DFT results

the reaction CpH* → (Cp)* + H* on Al/Cu-terminated θ-CuAl2(101) / RPBE//rev-vdW-DF2 (remark: the reactant is unbound in this method, so this means little) / activation barrier from the adsorbed reactant 0.35 eV
CH3CH2I* → CH2CH2I* + H* step on the (0001) facet of Ru precovered with 2.9 TMM per nm², 1.02 nm² cell, tmm: trimethylenemethane / RPBE//rev-vdW-DF2 (remark: further bonds break past the saddle; the reactant is unbound in this method, so this means little) / activation barrier from the adsorbed reactant 2.35 eV
reaction Ir(EtCp)(cod)* → Ir(cyclo[CCH2CH2CHCHCH2CH2CH])(EtCp)* + H* on Ir(111) precovered with 3.7 CO per nm², 1.61 nm² cell, cod: 1,5-cyclooctadiene / RPBE//rev-vdW-DF2 (remark: the reactant is unbound in this method, so this means little) / activation barrier from the adsorbed reactant 0.72 eV
the reaction SiClN(CH3)2* → N(CH3)2* + SiCl* on Mo/Si-terminated tetragonal MoSi2(110) / r2SCAN+rVV10//rev-vdW-DF2 (remark: the same calculation in rev-vdW-DF2 missed its lab check) / activation barrier from the adsorbed reactant 0.98 eV